Within r²SCAN, B on N's site in wurtzite AlN (space group P63mc) (charge -2) is found to have an on-site spring constant k_min of boron in the most compliant direction of 20.3 eV/Å², an on-site IFC of B (intermediate axis) of 28.1 eV/Å² and a B self-force constant along the stiffest principal axis of 28.1 eV/Å².